[LAK on r²SCAN geometries] amorphous In-Ga-Zn oxide (In:Ga:Zn = 3:2:1), Ga atom (bonded to 4 O; 3.56 Å from the defect) at an O vacancy (charge +2; the missing O was bonded to 1 In and 2 Ga; nearest metals In at 2.3 Å, Ga at 2.3 Å, Ga at 2.4 Å, In at 2.9 Å and In at 3.4 Å) (remark: such values missed their lab check; a learned potential made the glass; includes a lasting rearrangement of the glass): quadrupole coupling C_Q of ⁷¹Ga = -17.6 MHz
[r2SCAN meta-GGA] In-Ga-O in the amorphous phase (In:Ga at. ratio 1:2), Ga atom (bonded to 4 O and 1 H; to 5 O without the defect; 2.00 Å from the defect) at an O vacancy holding one H (charge -1; as H on metal; the missing O was bonded to 3 Ga; nearest metals Ga at 1.6 Å, Ga at 2.1 Å, Ga at 2.9 Å, In at 3.1 Å and In at 3.4 Å) (remark: such values missed their lab check; a learned potential made the glass; metals trap two of the electrons, and in HSE06 such forms are almost never as stable as charge +1; includes a lasting rearrangement of the glass): quadrupole coupling C_Q of ⁷¹Ga = -14.0 MHz, field-gradient asymmetry η = 0.40